DFT results

Within DFT (r2SCAN), Ca₈Au₂In in C2/m is found to have an Au 5d electron count per atom (filled states) of 9.8, a DOS-weighted average of E − EF over occupied Au 5d states of -4.90 eV, an In 5s electron count per atom (filled states) of 1.7, a DOS-weighted average of E − EF over occupied In 5s states of -5.07 eV, an In 5p electron count per atom (filled states) of 3.8 and a DOS-weighted average of E − EF over occupied In 5p states of -1.16 eV.

Tl₃Bi₃PaS₈ in R3̄m was studied in r2SCAN+rVV10, where its Pa 6d electron count per atom (filled states) equals 2.4, its Pa 5f electron count per atom (filled states) equals 1.8, its protactinium 5f band centre (filled states only, valence band top at zero) equals -1.34 eV, its S 3p electron count per atom (filled states) equals 4.6 and its sulfur 3p band centre (filled states only, valence band top at zero) equals -3.62 eV.